Simulation summary

| Compound | Symmetry | Case | Theory | Remark | Result |
|---|---|---|---|---|---|
| Nb₂SSe₃ | P6̄m2, No. 187 | Sb at the Nb position (SbNb) (site 1 of 3), 1 out of 12 | r2SCAN+D3(BJ) | - | a-axis lattice constant 3.466 angstrom; lattice parameter c 25.47 angstrom; average nearest-neighbor distance at the 6-coordinate dopant site 2.720 angstrom; relative change in volume per atom 2.406 % |
| CaV₂O₄ | Cmcm, No. 63 | - | DFT-r2SCAN | - | a-axis lattice constant 3.048 angstrom; cell length b 9.727 angstrom; lattice parameter c 9.951 angstrom |
| (112̄0) Ti₃TaGa₂C₂ surface | P3m1, No. 156 | d_slab = 6.1 Å | DFT-PBEsol | - | γ_surf 2.7 J/m2 |
| MnPt₂Se₆ | - | isolated sheet | r2SCAN+rVV10 | - | maximum site-projected spin moment 3.369 Bohr magnetons |
| TiMo₃Se₃Te₅ | P1, No. 1 | neutral Te-site vacancy (VTe) (site 1 of 5), 24-atom supercell, elemental reference states | rVV10 | doubtful: it relaxed to a cell whose proportions differ from the given one's by over 8% | formation enthalpy 2.7 eV |
| Bi₂Se₂ClI | P3m1, No. 156 | Ti at the Bi position (TiBi) (6-fold site), 1 out of 8 | HSE06+D3(BJ) | doubtful | calculated largest energy gap near the Fermi level 1.561 eV |
| Al₆PAs₅ | C2, No. 5 | neutral As-site vacancy (VAs) (site 3 of 3), calculated in a cell of 48 atoms | optPBE-vdW | - | total magnetic moment per cell 0.984 Bohr magnetons; maximum site-projected spin moment 0.047 Bohr magnetons |
| NaO2Cl | C2/c | (100) surface, 5.8 Å film | DFT-PBEsol | - | IP 5.3 eV |
| K2MgGeS4 | C2 | (100) surface, 3.5 Å film | SevenNet-l3i5 (machine-learned potential) | - | γ_surf 0.3 J/m2 |
| Cd7ZnSe5Te3 | Pm | - | DFT-r2SCAN | - | a-axis lattice constant 7.636 angstrom; cell length b 4.402 angstrom; lattice parameter c 14.43 angstrom |
| Pt4Ni3Al2 | C2/m | Co substituting for Pt (next to 4 Al, 4 Ni and 4 Pt), 1 in 16 | mBEEF | - | degree of spin polarisation around EF -32.89 %; total magnetic moment per cell 10.56 Bohr magnetons; maximum site-projected spin moment 1.686 Bohr magnetons |
| TaNbW₂Co₁₂ | Pmm2, No. 25 | neutral W-site vacancy (VW) (site 2 of 2), 32-atom supercell, elemental reference states | DFT-r2SCAN | - | formation enthalpy 3.0 eV |
| SnPtS3Te | Cm | As substituting for Te (site 1 of 2), 1 in 4 | r2SCAN+D3(BJ) | - | ΔE_sub 0.6 eV |
| ZrNi₅Al₄ | P4/mmm, No. 123 | - | DFT-PBEsol | - | calculated bandgap 0.0 eV |
| Na3BiO4 | P2/c | (010) surface, 13.4 Å film | DFT-r2SCAN | - | γ_surf 0.7 J/m2 |
| In₃GaP₂Sb₂ | P1, No. 1 | - | WC | - | calculated largest energy gap near the Fermi level 0.202 eV; calculated energy of the lowest unoccupied state relative to the highest occupied state 0.202 eV |